First-principles data

PBEsol predicts that Ag2HfSO6 (Fm-3m) (at 10 GPa) (remark: doubtful) has a hole conductivity effective mass (directional harmonic mean) of 3.104 m_0. r²SCAN+D3(BJ)-ATM predicts that tetragonal Ba2GaNbO6 (#123) (uniaxially strained by -2.4% along [100], zero transverse strain) (remark: doubtful) has a hole conductivity effective mass (directional harmonic mean) of 1.441 m_0. optB88-vdW predicts that orthorhombic GaAl2N3 (#44) (remark: doubtful) has a hole conductivity effective mass (directional harmonic mean) of 0.651 m_0. LDA gives tetragonal K2SiBr6 (#87) (remark: doubtful) a hole conductivity effective mass (directional harmonic mean) of 1.111 m_0. MS1 gives rhombohedral HfZr2S3Se3 (#146) a hole conductivity effective mass (directional harmonic mean) of 0.380 m_0. LDA predicts that Sb4TeSe3Cl4 (P3m1) (-1.6% biaxial strain in the (0001) plane) has a hole conductivity effective mass (directional harmonic mean) of 0.517 m_0, an E_strain of 3.058 meV per atom and a mean biaxial stress (tension positive) of -1.133 GPa. optB86b-vdW gives monoclinic Rb2LaBiS4 (#10) a hole conductivity effective mass (directional harmonic mean) of 0.699 m_0. r²SCAN gives monoclinic C4H12CuN2O4 (#14) (at p = 1 GPa) a hole conductivity effective mass (directional harmonic mean) of 4.768 m_0 and a max. atomic spin moment ms of 0.621 Bohr magnetons. r²SCAN+SOC gives La2Zr2O7 pyrochlore ((111)-plane biaxial strain: +2.4%, cell clamped out of plane) (remark: doubtful) a hole conductivity effective mass (directional harmonic mean) of 0.843 m_0. r²SCAN predicts that rhombohedral ordered Mg0.4Zn0.6Se0.6Te0.4 (#160) has a hole conductivity effective mass (directional harmonic mean) of 0.392 m_0. r²SCAN gives tetragonal ordered Cd0.8Zn0.2S (#119) a hole conductivity effective mass (directional harmonic mean) of 0.371 m_0 and a median photon energy of the optical transitions of 6.290 eV. TASK predicts that α-AgGaO2 (R-3m) (+0.8% uniaxial strain along [0001]) (remark: doubtful) has a hole conductivity effective mass (directional harmonic mean) of 0.744 m_0. mBJ predicts that hexagonal CsAs4N3O6 (#191) has a hole conductivity effective mass (directional harmonic mean) of 2.829 m_0. MVS gives tetragonal Rb2Cd2SbBi (#99) (remark: doubtful) a hole conductivity effective mass (directional harmonic mean) of 0.422 m_0. r²SCAN+D3(BJ) predicts that trigonal PbMgZn2Te4 (#156) has a hole conductivity effective mass (directional harmonic mean) of 0.582 m_0. LDA predicts that C6H2F4O2 (P21/c) (+2% biaxial strain in the (010) plane) (remark: doubtful) has a hole conductivity effective mass (directional harmonic mean) of 7.586 m_0. SCAN+rVV10 predicts that tetragonal ordered ZnSn0.5Si0.5P2 (#82) has a hole conductivity effective mass (directional harmonic mean) of 0.247 m_0. PBEsol+U predicts that rhombohedral NiO (#166) (uniaxial [1-100] strain of +0.75%) has a hole conductivity effective mass (directional harmonic mean) of 0.923 m_0, a max. atomic spin moment ms of 1.718 Bohr magnetons, an E_strain of 0.337 meV per atom and a stress along the uniaxial loading direction (positive for tension) of 1.966 GPa. Experimentally, unstrained NiO (rhombohedral, R-3m) has an ordered moment of 2 μB (for Ni, neutron diffraction). Experimentally, unstrained NiO (rocksalt, Fm-3m) has a hole mass of 6 m_e. rMS-RPBEl predicts that monoclinic C4H6O2 (#14) has a hole conductivity effective mass (directional harmonic mean) of 5.734 m_0. LDA predicts that KLiZn3O4 (Cm) has a hole conductivity effective mass (directional harmonic mean) of 1.067 m_0. r²SCAN predicts that Cs2KRbMg2Cd2Sb4 (Fmm2) (+2.4% uniaxial strain along [100], other dimensions held) has a hole conductivity effective mass (directional harmonic mean) of 0.418 m_0, an E_strain of 2.981 meV per atom and a stress along the uniaxial loading direction (positive for tension) of 1.091 GPa. PBEsol predicts that fergusonite LaNbO4 (sheared by +2.25% between the [100] and [010] axes) (remark: doubtful) has a hole conductivity effective mass (directional harmonic mean) of 1.913 m_0. HSE06+D3(BJ) predicts that triclinic C10H8Cl2CuI2N2 (#2) (uniaxial [100] strain of +0.5%) (remark: doubtful) has a hole conductivity effective mass (directional harmonic mean) of 1.724 m_0. HSE06+D3 gives C6Cl4O2 (P21/c) (remark: doubtful) a hole conductivity effective mass (directional harmonic mean) of 2.486 m_0.